DFT results

formula & space group & functional & result \\
\hline
orthorhombic Tl$_2$CsAsO$_4$ & Imm2, #44 & r2SCAN & mean atoms-in-molecules (AIM) charge on Cs 0.86 e; mean atoms-in-molecules (AIM) charge on Tl 0.73 e; mean atoms-in-molecules (AIM) charge on As 2.76 e; mean atoms-in-molecules (AIM) charge on O -1.27 e \\
tetragonal InBiRb$_2$Te$_4$ & I$\bar{4}$2m, #121 & r2SCAN shifted to the HSE06 gap+SOC & calculated onset energy in excess of the band gap E$_g$ 0.72 eV; energy at which direct absorption first reaches 10 per micrometre 1.48 eV; absorption coefficient at 589 nm from direct transitions 13 per μm; maximum theoretical PV efficiency for a 0.5-micrometer-thick absorber (direct absorption only) 10.7 % \\
orthorhombic Sc$_2$BeCeN$_4$ & Cmcm, #63 & r2SCAN & heat of formation -1.77 eV/atom \\
tetragonal ordered SrIn$_{0.8}$Ga$_{0.2}$ & P4/mmm, #123 & r2SCAN & cell volume per atom 32.5 Å^3/atom \\